First-principles data

crystal & space group & system & functional & remark & m$_e$* [mₑ] \\
\hline
cesium barium iodide (Cs$_2$BaI$_4$) & C2/m, #12 & - & PBEsol & - & 0.61 \\
barium thallium antimonide (BaTlSb) & P6$_3$mc, #186 & - & vdW-DF3-opt2 & - & 0.26 \\
magnesium cadmium zinc selenide (MgCdZn$_2$Se$_4$) & Cm, #8 & - & PBEsol & - & 0.10 \\
Cd2SeS & P3m1 & - & PBEsol & - & 0.08 \\
Ga$_4$B$_2$N$_4$AsP & Cm, #8 & - & PBEsol & doubtful & 0.21 \\
gallium aluminum nitride (GaAl$_4$N$_5$) & I$\bar{4}$, #82 & - & TASK & doubtful & 0.37 \\
sodium lithium nitride (Na$_3$LiN$_{12}$) & C2/m, #12 & - & r2SCAN+D3(BJ) & - & 1.13 \\
HfSSe & C2/c, #15 & - & r2SCAN+D3(BJ) & doubtful & 0.55 \\
WSSe & Pm, #6 & - & HISS & - & 0.48 \\
NaLiTeF$_6$ & P312, #149 & - & WC & - & 1.88 \\
SiAsS & P$\bar{1}$, #2 & - & HSE03 & - & 0.52 \\
strontium lead vanadium oxide (SrPb$_2$V$_2$O$_8$) & R$\bar{3}$m, #166 & - & GAM & - & 1.19 \\
Sn$_8$Te$_5$S$_3$ & Cm, #8 & - & GLLB-SC & doubtful & 0.24 \\
Mo$_4$S$_5$Se$_2$Te & Pm, #6 & freestanding sheet, layer count 2 & r2SCAN+D3(BJ)-ATM+SOC & - & 0.49 \\
Cd2Ge2As3P & C2 & - & r²SCAN & - & 0.03 \\
calcium lead telluride (Ca$_4$PbTe$_5$) & I4/mmm, #139 & - & vdW-DF2 & - & 0.17 \\
PbAt2 & P63mc & - & rVV10 & - & 0.19 \\
Sn$_2$S$_3$Se & P$\bar{1}$, #2 & freestanding sheet, 1 layer thick & PBEsol+D3(BJ) & - & 0.34 \\
cesium barium cadmium oxide (Cs$_2$BaCd$_2$O$_4$) & C2/m, #12 & - & SCAN+rVV10 & - & 0.39 \\
cadmium mercury zinc sulfide (Cd$_3$HgZnS$_5$) & R3m, #160 & - & r²SCAN & - & 0.13 \\
lead tin telluride (PbSnTe$_2$) & Amm2, #38 & freestanding sheet, 1 layer thick & rev-vdW-DF2 & - & 0.10 \\
strontium tin iodide (Sr$_2$SnI$_6$) & C2/m, #12 & - & HSE06+D3 & - & 0.66 \\
In$_3$Al$_2$PSb$_4$ & Cm, #8 & - & MS-PBEl & - & 0.05 \\
LiCu$_2$SbS$_4$ & Pc, #7 & - & r²SCAN & - & 0.13 \\
Hf$_4$S$_4$TeSe$_3$ & - & freestanding sheet & PBEsol & - & 0.52 \\
MgZnSi$_2$Sb$_2$As$_2$ & C2, #5 & - & r2SCAN+SOC & doubtful & 0.17 \\
SiSe & Cmc21 & sheet, 3 layers & r2SCAN+D4 & - & 0.31 \\
Sc$_2$Sb$_2$SeS$_5$ & Pm, #6 & - & BEEF-vdW & - & 0.88 \\
Ga$_4$NAsPSb & C2, #5 & - & PBEsol & - & 0.06 \\
AgInSeTe & Cc, #9 & - & LAK & - & 0.09 \\
SrGeN$_2$ & P2$_1$/c, #14 & - & SCAN+rVV10 & - & 0.31 \\
strontium lead telluride (SrPb$_2$Te$_3$) & Immm, #71 & - & PBEsol & - & 0.15 \\